We ran r2SCAN ΔSCF on r2SCAN+rVV10 geometries on an S atom (bonded to 6 F) of intact adsorbed SF6 on bare monoclinic ZrO2(-111) (coverage 0.75 per nm²) (remark: not checked against measurements; functionals disagree widely) and found that its initial-state S 2p3/2 chemical shift referenced to S bonded to 6 F atoms in the free SF₆ molecule is 0.75 eV.